First-principles data

[DFT-HSE06] Al3PAsSb (space group C222, no. 21): computed width of the largest electronic gap close to E_F = 1.562 eV, computed HOMO-LUMO gap = 1.562 eV
[DFT-HSE06] Y3PSbAs (space group C2/m, no. 12): computed E_gap = 0.00 eV
[DFT-PBEsol] CaPdCd (space group Pnma, no. 62), (010) facet, film 8.6 angstroms in thickness (remark: doubtful): average DOS within approximately ±0.2 eV of the Fermi level = 0.459 states/eV per atom
[DFT-PBEsol] Au4Si, (110) film, thickness: approx. 8 Å (remark: doubtful): average DOS within approximately ±0.2 eV of the Fermi level = 0.204 states/eV per atom
[DFT-r2SCAN] In2GaP3 (space group Pmm2), neutral In vacancy (site 1 of 3), 24-atom cell (remark: doubtful: the moment doesn't fit the electron count, so bands are partly filled on this k-mesh): total magnetization of the cell = 1.331 Bohr magnetons, largest on-site spin moment = 0.187 Bohr magnetons
[DFT-r2SCAN] FeGe2 (space group I4/mcm), Rh substituting for Ge, 1 in 16: average DOS within approximately ±0.4 eV of the Fermi level = 0.469 states/eV per atom, spin polarisation of the electronic states near the Fermi level = -18.80 %, total magnetization of the cell = 15.02 Bohr magnetons, largest on-site spin moment = 2.241 Bohr magnetons
[DFT-r2SCAN] RaB2SnO6 (space group R-3, no. 148), neutral v_Sn, 40-atom supercell, referenced to the pure elements (remark: doubtful: the cell's symmetry or starting geometry may have kept it from a lower structure): formation energy = 12.31 eV
[PBEsol+DMFT] Sc2RuZn4 (space group P4/nmm): maximum long-time d-shell magnetic moment in the paramagnetic phase = 0.037 Bohr magnetons, maximum short-time (τ = 0) d-shell moment = 1.377 Bohr magnetons